crystal  system  theory  remark  calculated E_g [eV]
Hf0.5Zr0.5O2 (Pbcn, SG 60)  clamped to the polar phase's (001) plane at -2% biaxial strain, in its own lowest orientation, one quasi-random Hf16Zr16O64 cell  HSE06 on r²SCAN+rVV10 geometries  not checked against measurements  6.33